{"compound": "rhombohedral Zn₂Ga₂O₅", "space_group": "R3m, rhombohedral", "method": "r2SCAN", "reciprocal of the direction-averaged inverse hole effective mass [m₀]": 1.299}
{"compound": "monoclinic Ba₂Sr₂AgAuO₄F₂", "space_group": "C2/m, monoclinic", "system": "4 + 4 superlattice", "method": "PBEsol", "reciprocal of the direction-averaged inverse hole effective mass [m₀]": 8.255, "Voigt–Reuss–Hill shear modulus [GPa]": 10.58, "isotropic Young's modulus in the Voigt–Reuss–Hill (VRH) scheme [GPa]": 29.52, "Hill-averaged Poisson ratio": 0.395, "longitudinal sound speed in the polycrystalline material [km/s]": 3.240, "transverse acoustic velocity vT in polycrystalline form [km/s]": 1.352}
{"compound": "monoclinic Sn₂SeS", "space_group": "Pm, monoclinic", "system": "1 + 1 superlattice", "method": "rev-vdW-DF2", "reciprocal of the direction-averaged inverse hole effective mass [m₀]": 0.140}
{"compound": "Ga2SSe2", "space_group": "I41md", "method": "PBEsol", "reciprocal of the direction-averaged inverse hole effective mass [m₀]": 0.382, "median energy of optical excitations [eV]": 5.251}
{"compound": "monoclinic Pd₂TeSeS₂", "space_group": "P2₁, monoclinic", "system": "2 + 2 superlattice", "method": "r2SCAN", "reciprocal of the direction-averaged inverse hole effective mass [m₀]": 1.051}
{"compound": "M-type lutetium tantalate", "space_group": "C2/c, monoclinic", "method": "r2SCAN", "reciprocal of the direction-averaged inverse hole effective mass [m₀]": 1.835}
{"compound": "α-silver gallium oxide", "method": "r2SCAN", "remark": "doubtful", "reciprocal of the direction-averaged inverse hole effective mass [m₀]": 0.710}
{"compound": "scheelite-type strontium molybdate", "method": "PBEsol", "reciprocal of the direction-averaged inverse hole effective mass [m₀]": 2.483}
{"compound": "trigonal CaMg₂S₃", "space_group": "P-3m1, trigonal", "method": "r2SCAN", "reciprocal of the direction-averaged inverse hole effective mass [m₀]": 0.554}
{"compound": "BaSrC4", "space_group": "Cm", "system": "1 + 1 superlattice", "method": "rMS-RPBEl", "remark": "doubtful", "reciprocal of the direction-averaged inverse hole effective mass [m₀]": 2.823}
{"compound": "hexagonal KAuAl₂O₄", "space_group": "P-6m2, hexagonal", "system": "1 + 1 superlattice", "method": "r2SCAN", "remark": "doubtful", "reciprocal of the direction-averaged inverse hole effective mass [m₀]": 3.611}
{"compound": "tetragonal SiGeO₄", "space_group": "I-4, tetragonal", "system": "3 + 3 superlattice", "method": "HSE06", "reciprocal of the direction-averaged inverse hole effective mass [m₀]": 4.536}
{"compound": "Ca2MoSeO8", "space_group": "I-4", "system": "1 + 1 superlattice", "method": "PBEsol", "remark": "doubtful", "reciprocal of the direction-averaged inverse hole effective mass [m₀]": 3.543}
{"compound": "orthorhombic stannous oxide (SnO)", "space_group": "Pmn2₁, orthorhombic", "method": "LDA", "reciprocal of the direction-averaged inverse hole effective mass [m₀]": 0.762}
{"compound": "orthorhombic Cs₂BaSrSb₂", "space_group": "Pmma, orthorhombic", "system": "2 + 2 superlattice", "method": "mBJ", "reciprocal of the direction-averaged inverse hole effective mass [m₀]": 1.803}
{"compound": "trigonal K₆OSeS", "space_group": "P3m1, trigonal", "system": "1 + 1 superlattice", "method": "optB88-vdW", "reciprocal of the direction-averaged inverse hole effective mass [m₀]": 1.487}